According to harmonic transition-state theory on rev-vdW-DF2, H2O* → OH* + H* on Ir(211) already carrying 1.8 × 10¹⁴ CH2CHCH2/cm² (in-plane cell area 1.09 nm²) (remark: this method missed its lab check on clean surfaces' barriers) has a lg(k_fwd/s⁻¹) at 200 °C of 9.2, a lg(k_fwd/s⁻¹) at 300 °C of 9.8, a lg(k_fwd/s⁻¹) at 400 °C of 10.2 and a log10(k_rev/s⁻¹) at 300 °C, per site at unit coverages of 3.0.

At the harmonic transition-state theory on r2SCAN+rVV10//rev-vdW-DF2 level, the reaction N2H4* → 2 NH2* on Ru(10-15) precovered with 1.8 PhEt per nm² (1.69 nm² cell, PhEt: ethylbenzene) (remark: the same calculation in rev-vdW-DF2 missed its lab check on clean surfaces' barriers) shows a lg(k_fwd/s⁻¹) at 200 °C of 10.1, a lg(k_fwd/s⁻¹) at 300 °C of 10.7, a lg(k_fwd/s⁻¹) at 400 °C of 11.1 and a log10(k_rev/s⁻¹) at 300 °C, per site at unit coverages of -14.7.

According to harmonic transition-state theory on rev-vdW-DF2, the reaction C2H2* + O* → CHC* + OH* on Rh(100) (remark: this method missed its lab check on barriers) has a log10 of the forward rate coefficient in s⁻¹ per surface site at 200 °C, for unit coverages of the reactants of 0.4, a log10 of the forward rate coefficient in s⁻¹ per surface site at 300 °C, for unit coverages of the reactants of 2.6, a log10 of the forward rate coefficient in s⁻¹ per surface site at 400 °C, for unit coverages of the reactants of 4.1 and a log10(k_rev/s⁻¹) at 300 °C, per site at unit coverages of 3.0.